First-principles data

1. TaW2MoCo2 in Fmm2: HSE06 hybrid DFT formation energy 0.20 eV/atom
2. ZrIr2 in Cmmm, with the lattice vectors of TiIr2: DFT (PBEsol) density of states within about 0.2 eV of the Fermi level 0.518 states/eV per atom
3. SrZrAu2Zn2 in P-3m1: HSE06 hybrid DFT lowest optical phonon at the zone centre (negative if imaginary) 58.78 cm⁻¹
4. LaFBrI in R3m: r²SCAN+D3(BJ) (remark: without LO-TO splitting) highest zone-center phonon frequency 287 cm-1
5. Hf2Ta2CN3 in P4mm: optB88-vdW volume 11.4 Å³/atom
6. Si3P4 in P31c: r2SCAN meta-GGA volume 20.5 Å³/atom
7. Ti4Pt3Cu in Pmmm: PET-OMat-S (machine-learned potential) volume 15.2 Å³/atom
8. LiCdCl3 in Pm-3m: DFT (PBEsol) Poisson's ratio (Hill average) 0.356, longitudinal speed of sound in a polycrystal 4.290 km/s, transverse speed of sound in a polycrystal 2.029 km/s, elastic Debye temperature 227.1 K
9. LuYTl2Te3S in Pm: r2SCAN meta-GGA lowest optical phonon at the zone centre (negative if imaginary) 24.84 cm⁻¹, mean electronic relative permittivity 8.307, long-wavelength refractive index (mean over directions) 2.882
10. scheelite-type BaWO4 in I41/a, at 6 GPa: HSE06+BSE binding energy of the lowest direct exciton 1.820 eV, energy of the lowest bright exciton 4.829 eV, refractive index at 589 nm with excitons 1.988; vs lab value: BaWO4 (tetragonal, I41/a) at ambient pressure: refractive index = 1.84 (at 1064 nm)
11. CaYPt2 in P4/mmm: HSE06 hybrid DFT density of states within about 0.2 eV of the Fermi level 0.412 states/eV per atom, mean Fermi velocity 6.688 10⁵ m/s, shear modulus (Hill average) 35.93 GPa, Young's modulus (Hill average) 93.74 GPa, elastic constant C11 129.7 GPa, elastic constant C12 60.89 GPa
12. B5N4Sb in Imm2, with the lattice vectors of B5N4As: r2SCAN meta-GGA mean distance to the nearest neighbour 1.598 Å, mean distance from the Sb site to its 4 nearest neighbours 2.095 Å
13. 1T-PtTe2, biaxially strained by -2.4% in the (0001) plane, cell otherwise fixed: rev-vdW-DF2 density of states within about 0.2 eV of the Fermi level 0.442 states/eV per atom, mean Fermi velocity 5.523 10⁵ m/s, energy relative to the unstrained cell 18.88 meV/atom, mean in-plane stress, positive in tension -4.941 GPa
14. Bi2SO6 in Ccce: DFT (PBEsol) static dielectric constant 44.2
15. NiPdGaAl in F-43m: SevenNet-l3i5 (machine-learned potential) bulk modulus 141 GPa
16. LaO2 in C2/m: DFT (PBEsol) (remark: without LO-TO splitting) highest zone-center phonon frequency 864 cm-1
17. NiCu4 in I4/m, +1.2% biaxial strain parallel to (001): HSE06 hybrid DFT theoretical band gap 0.00 eV; vs lab value: unstrained Cu0.8Ni0.2 (alloy): band gap = 0 eV (metallic, no gap)
18. Hf2NbC3 in P-3m1: r2SCAN meta-GGA lattice constant a 3.240 Å, lattice constant c 7.943 Å, density 11.17 g/cm³, mean distance to the nearest neighbour 2.283 Å
19. Ba2MgAl2O6 in R-3m: LMBJ hole mass (harmonic mean over directions) 1.465 m_e
20. FeCoNi in I4mm: mBEEF theoretical band gap 0.00 eV
21. Zr2P2O in C2/m: AM05 formation energy -1.69 eV/atom
22. SnTe2 in R-3m: rVV10 density of states within about 0.2 eV of the Fermi level 0.825 states/eV per atom, mean Fermi velocity 5.106 10⁵ m/s
23. YSc3C2Te2 in P3m1: DFT (PBEsol) lowest optical phonon at the zone centre (negative if imaginary) 77.39 cm⁻¹, resistivity from phonons at 300 K (in the basal plane) 32.92 μΩ cm, electron-phonon coupling constant λ 0.327, electrons' mean free path at 300 K 5.457 nm
24. LaAgOSe in P4/nmm: vdW-DF2 elastic constant C13 39.80 GPa, elastic constant C33 73.45 GPa, elastic constant C44 22.02 GPa, Poisson's ratio (Hill average) 0.299, longitudinal speed of sound in a polycrystal 3.896 km/s, transverse speed of sound in a polycrystal 2.084 km/s